C_O-H complex near the a-Al2O3/a-InGaZnO4 interface, 0.1 Å into the amorphous InGaZnO4 from interface 2 by DFT (r2SCAN) (remark: one site in one model; shallow levels aren't counted; the passivant doesn't stay bonded at the defect; includes a wider rearrangement of the stack) -> charge state stable throughout the band gap of amorphous InGaZnO4 7 e